Simulation summary

| Formula | Case | Functional | Remark | Result |
|---|---|---|---|---|
| bixbyite indium(III) oxide | Mg_In, at the 24d position, 6 × O at ⟨d⟩ = 2.19 Å | DD-RSH-CAM | a further charge may be stable; this method missed its lab check | most positive stable charge 2 e; q_min (lowest stable charge state) -1 e |
| Zr-doped anatase TiO₂ (I41/amd) with 3.12% of the Ti sites substituted (9.1×10²⁰ cm⁻³) | without spin-orbit coupling, periodic arrangement of neutral dopant atoms, undoped bulk r2SCAN cell dimensions | LAK on r²SCAN geometries | not checked against measurements | rms electron–impurity matrix element times supercell volume at momentum transfer 0.66 Å⁻¹, 0.12 eV from the band edge 36 eV Å³ |